Simulation summary

At the rVV10 level, CTe2 (space group Ibam) (started as C2/c) shows an energy relative to the Ibam structure of 3.290 meV/atom.